Simulation summary

- Sc2SeSi in R-3m, under uniaxial strain of +3% in the [11-20] direction: WC density of states within about 0.2 eV of the Fermi level 0.239 states/eV per atom, mean Fermi velocity 4.872 10⁵ m/s
- Pd-Au-Ag-Sn compound Pd4AuAgSn4 in Pm: r²SCAN theoretical band gap 0.0 eV
- CrCo5 in P4/mmm: LDA net magnetic moment 0.9 μB per atom
- Sc3HfN4 (scandium hafnium nitride) in Cmmm, under uniaxial strain of -1% in the [001] direction: PBEsol density of states within about 0.2 eV of the Fermi level 0.139 states/eV per atom, energy relative to the unstrained cell 1.620 meV/atom, uniaxial stress, positive in tension -4.369 GPa
- Fe2PtB2 in P4/mbm: r²SCAN (remark: doubtful; without LO-TO splitting) highest zone-center phonon frequency 688 cm⁻¹
- In2Ir2MgNiTi3 in Amm2: HSE06 volume 16 Å³ per atom
- Hf2PtS6 (hafnium platinum sulfide) in R-3: r2SCAN+D3(BJ) volume 21 Å³ per atom
- Ti4SnSiC2 in P-6m2, +0.5% uniaxial strain along [11-20]: PBEsol density of states within about 0.2 eV of the Fermi level 0.401 states/eV per atom, energy relative to the unstrained cell 0.234 meV/atom, uniaxial stress, positive in tension 1.227 GPa
- SrTi2HfO6 (strontium titanium hafnium oxide) in P4/mmm, P = 4 GPa: PBEsol density of states within about 0.2 eV of the Fermi level 0.446 states/eV per atom
- AlTi4W5 in P4/mmm: r²SCAN density of states within about 0.2 eV of the Fermi level 1.139 states/eV per atom, elastic constant C12 165.2 GPa, elastic constant C44 40.22 GPa
- BeGeNa2P2 in P3m1: PBEsol bulk modulus 47 GPa
- Al3HfNiPt2Zr2 in Amm2: HSE12s density of states within about 0.4 eV of the Fermi level 0.286 states/eV per atom
- C8H4N2S2 in P21/c, P = 1.5 GPa: HSE06+D3 theoretical band gap 3.8 eV
- Cr-Fe-Al-Ga compound Cr4Fe2AlGa in Pmmn, (010) plane strained biaxially by -3%, remaining dimensions unchanged: r²SCAN (remark: doubtful) energy relative to the unstrained cell 40.99 meV/atom
- Mn-Cr-Co compound MnCr2Co3 in C2/m: HSE06 lowest optical phonon at the zone centre (negative if imaginary) 180.0 cm⁻¹
- UAu2Si2 (uranium gold silicide) in P4/nmm: HSE06 (remark: not the ground state) formation energy -0.5 eV per atom
- Co6Ta7 mu phase, P = 3 GPa: r²SCAN change in volume -1.195 %
- Ga4NAs3 in Pmm2: PBEsol density of states within about 0.2 eV of the Fermi level 0.039 states/eV per atom
- TiNb2 in Cmcm, +1% biaxial strain in the (100) plane: r2SCAN+SOC theoretical band gap 0.0 eV
- GeMn4SiW2 in P4/mmm: r²SCAN volume 12 Å³ per atom
- InGaAl5P7 (indium gallium aluminum phosphide) in R3m: PET-OMAD-S (machine-learned potential) bulk modulus 79 GPa
- V3SnGe5 in C2: SOGGA11 density of states within about 0.2 eV of the Fermi level 0.642 states/eV per atom
- KNaMnCl6 in P312: HSE06 volume 29 Å³ per atom
- Sc-Ti-Ru compound ScTiRu in Pmmm: r²SCAN density 6.270 g/cm³, mean distance to the nearest neighbour 2.725 Å, lattice constant a 4.456 Å, lattice constant b 4.476 Å, lattice constant c 10.30 Å, mean distance from the Ti site to its first shell of neighbours 2.903 Å
- ordered Cd0.8Zn0.2O in R3m, P = 4 GPa: r²SCAN volume 15 Å³ per atom
- TiCrN (titanium chromium nitride) in P4/nmm: r²SCAN density of states within about 0.2 eV of the Fermi level 0.574 states/eV per atom, shear modulus (Hill average) 167.7 GPa, Young's modulus (Hill average) 418.4 GPa, elastic constant C11 515.8 GPa, elastic constant C12 151.7 GPa, elastic constant C13 164.4 GPa
- Ag2Cr2SnS6 in C2/m, C2/m order with 33% unlike pairs: r²SCAN (remark: doubtful: the cells may differ in a second way, such as a distortion that only some of them made, so their differences needn't come from the stated change) volume 21 Å³ per atom
- hexasodium disilicate in P2/c, in the unit cell of Ag6Si2O7: G0W0+BSE binding energy of the lowest direct exciton 1.144 eV, refractive index at 589 nm with excitons 1.583 [lab value: unstrained Na6Si2O7 (phase not stated): refractive index 1.529 (at 589 nm, greatest principal value)]
- Fe2La2O3S2 in I4/mmm: r²SCAN (remark: doubtful: the average over energy may be far from the value at the Fermi level itself, and can even change the other way) density of states within about 0.2 eV of the Fermi level 0.256 states/eV per atom
- HfSHCl in R3m: mTASK mean electron effective mass 1.15 electron masses
- LiLu2NbO6 (lithium lutetium niobium oxide) in P21/c, (010)-plane biaxial strain: +0.8%: HSE06 mean electron effective mass 1.30 electron masses
- CaAgAs (calcium silver arsenide) in P-62m: PBEsol shear modulus (Hill average) 42.32 GPa, Young's modulus (Hill average) 105.7 GPa, energy relative to the P63mc structure -45.45 meV/atom, Poisson's ratio (Hill average) 0.249, longitudinal speed of sound in a polycrystal 4.604 km/s, transverse speed of sound in a polycrystal 2.661 km/s